amorphous gallium zinc oxide with an atomic Ga:Zn ratio of 2:1, Zn atom (bonded to 4 O; 3.56 Å from the defect) at an O vacancy holding two H (charge 0; as two H on metals; the missing O was bonded to 2 Ga and 1 Zn; nearest metals Ga at 1.7 Å, Ga at 1.9 Å, Zn at 2.0 Å, Zn at 3.0 Å and Ga at 3.1 Å) by LAK on r²SCAN geometries (remark: such values missed their lab check; a learned potential made the glass) => quadrupole coupling C_Q of ⁶⁷Zn -23.1 MHz
amorphous Ga-Zn oxide (Ga:Zn = 1:5), Zn atom (bonded to 5 O at 1.97 to 2.44 Å), defect-free, quenched sample 7 by r²SCAN (remark: such values missed their lab check; a learned potential made the glass) => quadrupole coupling C_Q of ⁶⁷Zn 6.2 MHz, field-gradient asymmetry η 0.75
amorphous gallium zinc oxide with an atomic Ga:Zn ratio of 1:2, Zn atom (bonded to 4 O at 1.93 to 2.08 Å), undefected host, quenched structure no. 5 by r²SCAN (remark: such values missed their lab check; a learned potential made the glass) => quadrupole coupling C_Q of ⁶⁷Zn 25.5 MHz, field-gradient asymmetry η 0.26
amorphous indium zinc oxide with an atomic In:Zn ratio of 1:3, Zn atom (bonded to 4 O at 2.00 to 2.06 Å), undefected host, quenched structure no. 7 by HSE06 on r²SCAN geometries (remark: such values missed their lab check; a learned potential made the glass) => quadrupole coupling C_Q of ⁶⁷Zn 33.1 MHz